Calculated properties

hybrid DFT (HSE06) predicts that intermetallic PdSn3 [Cmce, orthorhombic] (r2SCAN-relaxed structure, b < c < a) has a specific Sharvin conductance, (111) plane of 0.397 ×10¹⁵ S/m².
LAK gives tungsten nickel boride (W3NiB3) [Cmcm, orthorhombic] (r2SCAN-relaxed structure, a < b < c) a specific Sharvin conductance, (111) plane of 0.488 ×10¹⁵ S/m².
r2SCAN + spin-orbit coupling gives AlB2-type TaB2 [P6/mmm] (r2SCAN structure) a specific Sharvin conductance, (0001) plane of 1.30 ×10¹⁵ S/m², a specific Sharvin conductance, (10-10) plane of 1.24 ×10¹⁵ S/m², a specific Sharvin conductance, (11-20) plane of 1.25 ×10¹⁵ S/m² and a specific Sharvin conductance, (10-11) plane of 1.26 ×10¹⁵ S/m².
DFT (r2SCAN) gives SrAu3In3 [Pmmn] (r2SCAN structure, axes a < b < c) a specific Sharvin conductance, (001) plane of 0.346 ×10¹⁵ S/m², a specific Sharvin conductance, (100) plane of 0.484 ×10¹⁵ S/m², a specific Sharvin conductance, (010) plane of 0.410 ×10¹⁵ S/m², a specific Sharvin conductance, (110) plane of 0.465 ×10¹⁵ S/m², a specific Sharvin conductance, (101) plane of 0.460 ×10¹⁵ S/m² and a specific Sharvin conductance, (011) plane of 0.385 ×10¹⁵ S/m².
r2SCAN + spin-orbit coupling predicts that intermetallic LuPdSn [P-62m, hexagonal] (r2SCAN lattice parameters and atomic positions) has a specific Sharvin conductance, (0001) plane of 0.511 ×10¹⁵ S/m², a specific Sharvin conductance, (10-10) plane of 0.204 ×10¹⁵ S/m², a specific Sharvin conductance, (11-20) plane of 0.198 ×10¹⁵ S/m² and a specific Sharvin conductance, (10-11) plane of 0.461 ×10¹⁵ S/m².
hybrid DFT (HSE06) gives intermetallic LuRu [Pm-3m, cubic] (remark: not checked against measurements) a specific Sharvin conductance, (001) plane of 0.887 ×10¹⁵ S/m², a specific Sharvin conductance, (110) plane of 0.997 ×10¹⁵ S/m², a specific Sharvin conductance, (111) plane of 1.02 ×10¹⁵ S/m² and a ⟨G/A⟩ in the ballistic limit, averaged over all plane normals of 0.975 ×10¹⁵ S/m².
LAK predicts that intermetallic LaAuAl3 [I4mm, tetragonal] (r2SCAN lattice parameters and atomic positions) has a specific Sharvin conductance, (001) plane of 0.312 ×10¹⁵ S/m², a specific Sharvin conductance, (100) plane of 0.342 ×10¹⁵ S/m², a specific Sharvin conductance, (110) plane of 0.318 ×10¹⁵ S/m², a specific Sharvin conductance, (101) plane of 0.346 ×10¹⁵ S/m² and a specific Sharvin conductance, (111) plane of 0.324 ×10¹⁵ S/m².
hybrid DFT (HSE06) predicts that yttrium ruthenium boride (YRuB2) [Pnma, orthorhombic] (DFT-r2SCAN optimised structure, b_0 < a_0 < c_0) has a specific Sharvin conductance, (111) plane of 0.300 ×10¹⁵ S/m².
DFT (r2SCAN) predicts that intermetallic CaAg2 [Imma, orthorhombic] (r2SCAN-relaxed structure, a < b < c) has a specific Sharvin conductance, (111) plane of 0.528 ×10¹⁵ S/m².
DFT (r2SCAN) gives AlB2-type CaGa2 (r2SCAN lattice parameters and atomic positions) (remark: the lattice has imaginary phonons at 295 K in one or more functionals) a specific Sharvin conductance, (0001) plane of 0.460 ×10¹⁵ S/m², a specific Sharvin conductance, (10-10) plane of 0.454 ×10¹⁵ S/m², a specific Sharvin conductance, (11-20) plane of 0.457 ×10¹⁵ S/m² and a specific Sharvin conductance, (10-11) plane of 0.459 ×10¹⁵ S/m².
LAK predicts that CsCl-type LiHg [Pm-3m] (r2SCAN structure) has a specific Sharvin conductance, (001) plane of 0.769 ×10¹⁵ S/m², a specific Sharvin conductance, (110) plane of 0.817 ×10¹⁵ S/m² and a specific Sharvin conductance, (111) plane of 0.865 ×10¹⁵ S/m².
DFT (PBEsol) predicts that tantalum nickel boride (TaNiB) [Cmcm, orthorhombic] (at the r2SCAN equilibrium geometry, lattice constants ordered c < a < b) has a specific Sharvin conductance, (111) plane of 0.541 ×10¹⁵ S/m².
r2SCAN + spin-orbit coupling predicts that zirconium nickel oxide (Zr3NiO) [Cmcm, orthorhombic] (after r2SCAN structural relaxation, unit cell with a < c < b) has a specific Sharvin conductance, (001) plane of 0.399 ×10¹⁵ S/m², a specific Sharvin conductance, (100) plane of 0.545 ×10¹⁵ S/m², a specific Sharvin conductance, (010) plane of 0.409 ×10¹⁵ S/m², a specific Sharvin conductance, (110) plane of 0.532 ×10¹⁵ S/m², a specific Sharvin conductance, (101) plane of 0.552 ×10¹⁵ S/m² and a specific Sharvin conductance, (011) plane of 0.441 ×10¹⁵ S/m².
hybrid DFT (HSE06) gives intermetallic SrIn [Fdd2, orthorhombic] (at the r2SCAN equilibrium geometry, lattice constants ordered c < a < b) (remark: its Fermi surface is small, so slight doping could change this greatly) a specific Sharvin conductance, (111) plane of 0.0454 ×10¹⁵ S/m².
DFT (PBEsol) gives zirconium aluminum carbide (Zr5Al3C) [P63/mcm, hexagonal] (r2SCAN lattice parameters and atomic positions) a specific Sharvin conductance, (0001) plane of 0.769 ×10¹⁵ S/m², a specific Sharvin conductance, (10-10) plane of 0.273 ×10¹⁵ S/m², a specific Sharvin conductance, (11-20) plane of 0.275 ×10¹⁵ S/m² and a specific Sharvin conductance, (10-11) plane of 0.628 ×10¹⁵ S/m².
LAK predicts that intermetallic Hf3Au2Al [Fd-3m, cubic] (r2SCAN lattice parameters and atomic positions) has a specific Sharvin conductance, (001) plane of 0.268 ×10¹⁵ S/m², a specific Sharvin conductance, (110) plane of 0.271 ×10¹⁵ S/m² and a specific Sharvin conductance, (111) plane of 0.269 ×10¹⁵ S/m².
LAK predicts that intermetallic YZn3 [Pnma, orthorhombic] (DFT-r2SCAN optimised structure, b_0 < a_0 < c_0) has a specific Sharvin conductance, (001) plane of 0.318 ×10¹⁵ S/m², a specific Sharvin conductance, (100) plane of 0.431 ×10¹⁵ S/m², a specific Sharvin conductance, (010) plane of 0.484 ×10¹⁵ S/m², a specific Sharvin conductance, (110) plane of 0.470 ×10¹⁵ S/m², a specific Sharvin conductance, (101) plane of 0.435 ×10¹⁵ S/m² and a specific Sharvin conductance, (011) plane of 0.470 ×10¹⁵ S/m².
r2SCAN + spin-orbit coupling predicts that Nb3Al2C [P4132] (r2SCAN structure) has a specific Sharvin conductance, (001) plane of 0.216 ×10¹⁵ S/m², a specific Sharvin conductance, (110) plane of 0.206 ×10¹⁵ S/m² and a specific Sharvin conductance, (111) plane of 0.206 ×10¹⁵ S/m².
LAK predicts that Lu5Ge3C [P63/mcm] (r2SCAN structure) has a specific Sharvin conductance, (0001) plane of 0.413 ×10¹⁵ S/m², a specific Sharvin conductance, (10-10) plane of 0.173 ×10¹⁵ S/m², a specific Sharvin conductance, (11-20) plane of 0.172 ×10¹⁵ S/m² and a specific Sharvin conductance, (10-11) plane of 0.336 ×10¹⁵ S/m².
DFT (PBEsol) gives intermetallic CaPdAl [Pbcm, orthorhombic] (at the r2SCAN equilibrium geometry, lattice constants ordered c < a < b) a specific Sharvin conductance, (001) plane of 0.382 ×10¹⁵ S/m², a specific Sharvin conductance, (100) plane of 0.234 ×10¹⁵ S/m², a specific Sharvin conductance, (010) plane of 0.499 ×10¹⁵ S/m², a specific Sharvin conductance, (110) plane of 0.371 ×10¹⁵ S/m², a specific Sharvin conductance, (101) plane of 0.320 ×10¹⁵ S/m² and a specific Sharvin conductance, (011) plane of 0.415 ×10¹⁵ S/m².
LAK gives intermetallic YNiAl2 [Cmcm, orthorhombic] (after r2SCAN structural relaxation, unit cell with a < c < b) a specific Sharvin conductance, (001) plane of 0.300 ×10¹⁵ S/m², a specific Sharvin conductance, (100) plane of 0.523 ×10¹⁵ S/m², a specific Sharvin conductance, (010) plane of 0.345 ×10¹⁵ S/m², a specific Sharvin conductance, (110) plane of 0.516 ×10¹⁵ S/m², a specific Sharvin conductance, (101) plane of 0.483 ×10¹⁵ S/m² and a specific Sharvin conductance, (011) plane of 0.359 ×10¹⁵ S/m².
DFT (PBEsol) gives MoNiP [P-62m] (r2SCAN structure) a specific Sharvin conductance, (0001) plane of 0.445 ×10¹⁵ S/m², a specific Sharvin conductance, (10-10) plane of 0.463 ×10¹⁵ S/m², a specific Sharvin conductance, (11-20) plane of 0.463 ×10¹⁵ S/m² and a specific Sharvin conductance, (10-11) plane of 0.459 ×10¹⁵ S/m².
DFT (r2SCAN) gives intermetallic LaPdSn2 [Cmcm, orthorhombic] (after r2SCAN structural relaxation, unit cell with a < c < b) a specific Sharvin conductance, (111) plane of 0.425 ×10¹⁵ S/m².
DFT (r2SCAN) predicts that lanthanum rhodium phosphide (LaRh2P2) [P4/nmm, tetragonal] (r2SCAN lattice parameters and atomic positions) has a specific Sharvin conductance, (001) plane of 0.263 ×10¹⁵ S/m², a specific Sharvin conductance, (100) plane of 0.460 ×10¹⁵ S/m², a specific Sharvin conductance, (110) plane of 0.446 ×10¹⁵ S/m², a specific Sharvin conductance, (101) plane of 0.437 ×10¹⁵ S/m² and a specific Sharvin conductance, (111) plane of 0.432 ×10¹⁵ S/m².